Computed values

Zr3IrNi3Si5 [R3m]; MACE-MPA-0 (machine-learned potential); lowest optical phonon at the zone centre (negative if imaginary) 24.23 cm⁻¹
AgZn₅Ga₄ [No. 166]; DFT-PBEsol; volume 15.8 Å³/atom
La2AsBi [P4/mmm]; BLYP; bulk modulus 50 GPa
Ga₃PAsSb [No. 156], P3m1 ordering, 17% unlike pairs; r2SCAN-L (remark: doubtful: it includes the strain energy of another functional's geometry); energy relative to the P3m1 order with 33% unlike pairs -1.311 meV/atom
CdMnSi [No. 129]; DFT-r2SCAN (remark: not the ground state); density of states within about 0.2 eV of the Fermi level 0.441 states/eV per atom; spin polarisation near the Fermi level -10.11 %; shear modulus (Hill average) 37.90 GPa; Young's modulus (Hill average) 97.06 GPa; elastic constant C11 132.2 GPa; elastic constant C12 22.32 GPa
MgMo₅Se₈ [No. 216]; B1WC; computed smallest direct gap 0.958 eV
ZrCo₂Al [No. 123], P4/mmm ordering, 33% unlike pairs; DFT-PBEsol; density of states within about 0.4 eV of the Fermi level 0.734 states/eV per atom; energy relative to the Fm-3m order 124.4 meV/atom
MnB₂ [No. 191], -1.2% uniaxial strain parallel to [0001]; DFT-PBEsol; mean transverse strain 0.222 %